According to PET-OMat-S (machine-learned potential), NiAgAl2 (Fm-3m, no. 225) has a NiAl–AgAl mixing energy (Pm-3m endmembers as reference) of 52.44 meV per atom.